DFT results

1. otherwise hydrogen-terminated Si(001) 2x1 surface, reaction Si3H8(g) → SiH(SiH3)2* + H* (dissociative adsorption) at neighbouring atoms of two dimers in one row (bare Si and bare Si), 2.36 nm² cell: r2SCAN+rVV10 zero-point correction to the adsorption energy before reaction 0.02 eV, zero-point correction to the reaction energy (from the separated reactants to the product) 0.05 eV